Simulation summary

crystal & case & method & isotropic ¹⁴N hfcc [MHz] & dipolar hyperfine coupling T of ¹⁴N (A∥ = A$_{iso}$ + 2T) [MHz] & e²Qq/h (¹⁴N) [MHz] & nuclear quadrupole coupling asymmetry η & spin-up minus spin-down electron count in the atom's Voronoi cell [electrons] & site-projected net spin of s character (PAW sphere) [electrons] \\
\hline
2H-aluminum nitride & complex formed by zinc substituting for aluminum and lithium substituting for aluminum, charge -1, spin 1, about Cs symmetry, nucleus: N with 3 Al at 1.90 to 1.91 Å and 1 Li at 2.23 Å, with the most spin & HSE06 hybrid DFT & 10.2 & 17.8 & 5.67 & 0.01 & 0.765 & 0.017 \\